Compound	Symmetry	Case	Functional	Remark	Result
Cr2Mo2Te5	C2/m	-	r2SCAN+rVV10	-	mass density 7.34 g/cm3; formation energy ΔE_cp relative to the most competing phases 185 meV/atom; E_coh per atom 3.74 eV per atom; electronic DOS g(E_F) 0.31 per eV per atom
trigonal W3Nb3CaNaO18	P-3m1	-	DFT-r2SCAN	-	net magnetic moment μ 0.00 μ_B/atom
orthorhombic IrTh3H4O4	Amm2	-	DFT-r2SCAN	-	net magnetic moment μ 0.00 μ_B/atom
ZnTi2GeS6	I41/amd	-	DFT-r2SCAN	-	mass density 3.57 g/cm3; formation energy ΔE_cp relative to the most competing phases 47 meV/atom; E_coh per atom 4.35 eV per atom
rhombohedral MgSiO3	R32	-	an optimally tuned hybrid (PBE-based)	-	theoretical E_g,dir − E_g,fund (OT hybrid functional) 0.18 eV; SR exact-exchange weight from optimal tuning 33.3 %; Wannier spread Ω of the orbital used for tuning 0.81 Å²
orthorhombic PdLi23Te12	Pmm2	-	DFT-r2SCAN	-	atomic volume 22.8 A^3/atom
Ca4MgNiSi2	I4/mcm	(211) surface, no spin	DFT-r2SCAN	-	surface energy γ 0.72 J/m^2
tetragonal Bi3FeCa8ON2	P4/mmm	-	r2SCAN+rVV10	-	formation energy per atom -1.31 eV per atom
monoclinic WTi3N6	P2/m	-	DFT-r2SCAN	-	formation energy per atom -1.25 eV per atom
orthorhombic Ti3Si4	Cmcm	-	DFT-r2SCAN	-	formation energy per atom -0.58 eV per atom
hexagonal Al3CuNb2	P63/mmc	-	DFT-r2SCAN	-	net magnetic moment μ 0.00 μ_B/atom
orthorhombic GeIrO3	Pmma	-	DFT-r2SCAN	the magnetic order is undecided	maximum atomic magnetic moment μ_max 0.14 μB; magnetisation μ_0M 0.00 T; abs(P(E_F)) 0.00 %; magnetic energy difference ΔE = E_other − E_FM (lowest-energy other order) -2 meV per magnetic atom